First-principles data

compound & space group & system & method & remark & result & observed \\
\hline
Ca$_{2}$SrAsBr$_{3}$ & P4/mmm & - & WC & doubtful: it includes the strain energy of another functional's geometry & energy of mixing from Ca3AsBr3 and Sr3AsBr3 in the Pm-3m structure 17.03 meV/atom & - \\
zirconium germanate & C2/m, no. 12 & - & HSE06@PBE & - & computed band gap 5.50 eV & - \\
sodium silver selenide (NaAgSe) & P4/nmm, no. 129 & neutral Ag monovacancy, 24-atom host supercell & PBEsol & - & computed widest gap near the Fermi level 0.353 eV; computed gap between filled and empty levels 0.000 eV & - \\
indium gallium sulfide (InGaS$_{2}$) & R3m, no. 160 & 2D slab, thickness of 2 layers & LDA & doubtful & electron affinity 5.07 eV & - \\
Ni$_{2}$GeSi & Pmn2$_{1}$, no. 31 & - & PET-OMat-S (machine-learned potential) & - & lowest optical phonon at the zone centre (negative if imaginary) 122.4 cm⁻¹ & - \\
Janus SnSSe & P3m1, no. 156 & 2D slab, thickness of 3 layers & PBE+D3 & - & hole mass (harmonic mean over directions) 0.396 m_e & - \\
MnFe2Co & P4mm & - & PET-OMat-S (machine-learned potential) & - & shear modulus (Hill average) 90.31 GPa; Young's modulus (Hill average) 220.5 GPa; elastic constant C11 214.8 GPa; elastic constant C12 90.42 GPa; elastic constant C13 89.36 GPa; elastic constant C33 216.2 GPa & - \\
Pt2AgZn & Pmmm & neutral Pt vacancy, under +1% of biaxial strain in the (100) plane ({100} on the underlying tetragonal axes), 32-atom cell & r2SCAN & - & density of states within about 0.4 eV of the Fermi level 0.350 states/eV per atom & - \\
nickel monosilicide(001) & Pmmn, no. 59 & d$_{slab}$ = 18.7 Å & PBE & - & computed band gap 0.00 eV & bulk NiSi (Pnma): band gap = 0 eV (metallic, no gap) \\
BiAsSe$_{2}$Te & R3m, no. 160 & - & SevenNet-l3i5+D3(BJ) (machine-learned potential) & - & volume 26.3 Å³/atom & - \\
SbAsO5 & C2/c & - & PBE & - & mean electron mass 0.45 m_e & - \\
CuAl6 & C2/m & (100) surface, 5.6 Å film & LDA & - & density of states within about 0.2 eV of the Fermi level 0.512 states/eV per atom & - \\
zinc telluride(110) & F$\bar{4}$3m, no. 216 & d$_{slab}$ = 10.9 Å & MACE-MPA-0 (machine-learned potential) & - & surface energy 0.20 J/m2 & surface energy = 0.56 J/m² ((110) face, fracture energy, fracture experiments) \\
zirconium titanium nitride (ZrTi$_{2}$N$_{3}$) & Immm, no. 71 & Mn-on-Ti substitution, Mn doping level: 10% & r2SCAN & - & lattice constant a 3.092 Å; lattice constant b 4.389 Å; lattice constant c 9.297 Å; mean distance from the doped site to its 6 nearest neighbours 2.232 Å; change in volume per atom 0.543 % & - \\
SnPbTe2 & P4/mmm & - & r2SCAN+rVV10 & - & shear modulus (Hill average) 29.21 GPa; Young's modulus (Hill average) 72.26 GPa; energy of mixing from SnTe and PbTe in the Fm-3m structure 7.316 meV/atom; Poisson's ratio (Hill average) 0.237; longitudinal speed of sound in a polycrystal 3.404 km/s; transverse speed of sound in a polycrystal 1.998 km/s & - \\
MgSnCS & R3m & (11-20) surface, 5.7 Å film & HSE06 & - & ionization energy 3.81 eV & - \\